With r²SCAN+U+rVV10, we obtain for manganese(II) iodide (Pbcn) a largest atomic moment of 4.59 μB, a magnetisation of 0.00 T and a lead of parallel spins over the best other order of -25.6 meV per magnetic atom. Experimentally, MnI2 (CdI2 type, P-3m1) has an ordered moment of 4.6 μB (for Mn, helimagnetic phase).